First-principles data

## α-quartz SiO₂(0001) with 9.7 Q2 silanols (OH groups) per nm², etch step (*O)2SiF2 + HCl(g) → (*O)SiClF2 + *OH (HCl breaking the Si-O back bond), 1.44 nm² supercell
ωB97M-V//r²SCAN+rVV10 with a CCSD(T) cluster correction results
remark: r2SCAN+rVV10 missed its lab check on barriers; a higher saddle may lie on the way; the saddle covers only a later part of the step
activation energy from the adsorbed state: 1.83 eV
apparent activation barrier relative to the separated reactants: 1.35 eV

## peroxo species hosting self-trapped holes (charge state +2) in amorphous InGaZnO₄ from a 3 K/ps quench, VBM-site average
HSE06 (relaxed in HSE06) results
remark: a learned potential made the glass; not checked against measurements, and a related check on crystals missed
correlation energy U including structural relaxation: -0.77 eV

## single Cu adatom on the Mo(110) surface whose outermost layer is one-quarter Ni
r²SCAN+rVV10 results
remark: this method missed its lab check on metal adatoms; the program warned about an electronic state; the added element's arrangement is assumed
energy of adsorption from the free atom (negative for stable adsorption): -3.923 eV

## BH adsorbed on Ru(10-15)
rev-vdW-DF2 results
remark: this method missed its lab check
ΔE_form (ref. BH₃(g) and H₂(g)): -2.27 eV

## diamond cubic Si [Fd-3m], Hfᵢ diffusion, path: the lowest for long-range travel, charge +1
PBEsol results
remark: a change of spin could lower the barrier
E_mig: 2.45 eV

## OH-terminated amorphous HfO₂ (6.7 OH nm⁻²), reaction SiMe2(tBu)(NMe2) → SiMe2(tBu)* + NMe2* (with further changes of bonds; SiMe2(tBu)(NMe2) = (tert-butyl)(dimethylamino)dimethylsilane), surface cell area 1.19 nm²
r²SCAN+rVV10 results
remark: one patch of a glass that a learned potential made
Si–O separation at the saddle point for the bond that forms: 1.90 Å
N–Hf separation at the saddle point for the bond that forms: 3.01 Å
d_TS(Si–N) of the bond cleaved in the reaction: 2.07 Å
lower bound on ν_imag of the transition state: 67 1/cm

## antipolar Pbca phase of ZrO₂, epitaxially strained to the (111) plane of the polar phase at -3% biaxial strain, in its own lowest-energy orientation
r²SCAN+rVV10 results
V per cation: 32.56 Å^3
σ_∥ (mean in-plane stress, tensile positive): -12.6 GPa

## amorphous GaZnO_x (Ga/Zn = 1/1), O atom (bonded to 2 Ga and 2 Zn; 3.05 Å from the defect) at interstitial H (charge -1; as a hydroxyl; nearest metals Ga at 2.2 Å, Ga at 2.4 Å, Zn at 2.4 Å, Zn at 2.6 Å and Zn at 2.7 Å)
LAK on r²SCAN geometries results
remark: such values missed their lab check; a learned potential made the glass; metals trap two of the electrons, and in HSE06 such forms are almost never as stable as charge +1; includes a lasting rearrangement of the glass
oxygen-17 quadrupolar coupling C_Q: -3.29 MHz